crystal; space group; case; functional; remark; result
Cu4Co4Pt2MnNi; I4/mmm; -; DFT (LDA); -; "density of states N(E) averaged over approximately E_F ± 0.4 eV 1.045 states/eV per atom; spin polarization around the Fermi energy -56.53 %; maximum site-projected spin moment 3.410 μB"
Ge3InGaTe6; R3m; on the lattice of Ge3BiGaTe6; r2SCAN+rVV10; -; density of states N(E) averaged over approximately E_F ± 0.4 eV 0.263 states/eV per atom
ScTi2Fe3; P4/mmm; -; r2SCAN+rVV10; -; density of states N(E) averaged over approximately E_F ± 0.4 eV 0.704 states/eV per atom
Nb10CoRh; C2/m; -1.5% biaxial strain in the (100) plane; rVV10; -; density of states N(E) averaged over approximately E_F ± 0.4 eV 0.896 states/eV per atom
ZrTiMnPd; P4mm; -; DFT-PBEsol; doubtful: it relaxed to a cell whose proportions differ from the given one's by over 8%; "density of states N(E) averaged over approximately E_F ± 0.4 eV 0.800 states/eV per atom; highest phonon frequency at q = 0 for the cell used in the calculation 296.0 cm⁻¹"
La4CdNiO4; Cmmm; -; hybrid DFT (HSE06); -; "density of states N(E) averaged over approximately E_F ± 0.4 eV 0.307 states/eV per atom; Hill shear modulus 16.35 GPa; Young's modulus E in the Hill approximation 44.92 GPa; highest phonon frequency at q = 0 for the cell used in the calculation 513.5 cm⁻¹; polycrystalline Poisson's ratio ν (Hill average) 0.374; longitudinal sound velocity v_l (polycrystalline) 3.679 km s⁻¹"
Zr4Ag3AuZn4; Imm2; -; DFT (r2SCAN); -; "density of states N(E) averaged over approximately E_F ± 0.4 eV 0.543 states/eV per atom; highest phonon frequency at q = 0 for the cell used in the calculation 229.3 cm⁻¹; ΔH_mix relative to ZrAgZn (P-6m2) and ZrAuZn (P-6m2) -1.166 meV per atom"
TiGe; Cmcm; -; WC; -; density of states N(E) averaged over approximately E_F ± 0.4 eV 0.605 states/eV per atom